Simulation summary

Task: estimate the EAM (force field) result for Au6Cu5 (Immm).
Answer: bulk modulus B 131 GPa

Q: What does hybrid DFT (HSE06) give for monoclinic ordered SnSi2.5Ge0.5C3 (Cm, #8)?
A: The enthalpy of formation is 0.3 eV/atom.

Q: What does hybrid DFT (HSE06) give for the (110) surface of Ge2STe (P21/m) (16.4 Å film)?
A: The mean distance to the closest neighbouring atom is 2.533 Å, the z_max − z_min of the slab's atomic positions is 16.52 Å and the separation of the closest pair of atoms is 2.342 Å.

Q: What does DFT (PBEsol) give for Zr substituting for Sn in rutile SnO2 (P42/mnm) (1 in 16)?
A: The calculated widest DOS gap near the Fermi level E_F is 1.175 eV and the calculated HOMO-LUMO energy gap ΔE_HL is 1.175 eV.
When undoped SnO2 (rutile, P42/mnm) is measured, the band gap is 3.5 eV.

Task: estimate the DFT (r2SCAN) result for tetragonal LaCrFeP2 (I-4m2, #119).
Answer: length of lattice vector a 3.751 Å and cell parameter along the c axis 12.03 Å

Q: What does DFT (PBEsol) give for the (11-20) surface of SrNiAl2 (R-3m) (10.4 Å film)?
A: The work function φ is 3.6 eV.

Task: estimate the hybrid DFT (HSE06) result for monoclinic CoPd2 (C2/m, #12).
Answer: DOS within ~0.2 eV of E_F 0.293 states/eV per atom, spin polarization around the Fermi energy -32.44 % and maximum local spin moment 2.434 μ_B

Q: What does HISS give for an atomically thin sheet of monoclinic ordered In0.5Al0.5Cl3 (C2, #5) (1 ML)?
A: The electron affinity χ is 3.4 eV.

Task: estimate the DFT (r2SCAN) result for tetragonal Nb5Se4 (I4/m, #87).
Answer: enthalpy of formation -0.8 eV/atom

Q: What does DFT (PBEsol) give for monoclinic Ca2Ni2Ga3 (C2/m, #12)?
A: The DOS within ~0.2 eV of E_F is 0.415 states/eV per atom.

Q: What does DFT (PBEsol) give for a neutral zirconium vacancy (11-fold site) in trigonal Zr6VSb2 (P31m, #157) (pure-element reservoirs, 27-atom supercell)?
A: The defect formation enthalpy ΔH_f is 3.0 eV.

Task: estimate the DFT (r2SCAN) result for BaSrAg2AsSb (Imm2).
Answer: enthalpy of formation -0.9 eV/atom